[HSE06 hybrid DFT] PtAu3 (#123), using the NiAu3 cell parameters: min. optical phonon freq. at Γ (imag. as negative) = 97.31 1/cm
[r2SCAN meta-GGA] La4N2S3 (#15), +1.5% strain applied along the [010] axis: min. optical phonon freq. at Γ (imag. as negative) = 71.26 1/cm, ε_∞ (isotropic average) = 6.312, n_∞ (orientational average) = 2.512
[MACE-MPA-0 (machine-learned potential)] In2Al4N3P3 (#156): min. optical phonon freq. at Γ (imag. as negative) = 49.57 1/cm
[PET-OMAD-S (machine-learned potential)] Mg2Nb2Zr (#139): min. optical phonon freq. at Γ (imag. as negative) = 64.67 1/cm
[GGA-PBEsol] GdScO2 (R-3m): min. optical phonon freq. at Γ (imag. as negative) = 130.0 1/cm
[MACE-MPA-0 (machine-learned potential)] CsKIn2O2 (Cm): min. optical phonon freq. at Γ (imag. as negative) = 43.10 1/cm
[SevenNet-0 (machine-learned potential)] Mn2Fe2Ni (I4mm), +1% uniaxial strain along [001]: min. optical phonon freq. at Γ (imag. as negative) = 124.1 1/cm
[GGA-PBEsol] AgIn2Au (#107): min. optical phonon freq. at Γ (imag. as negative) = 47.41 1/cm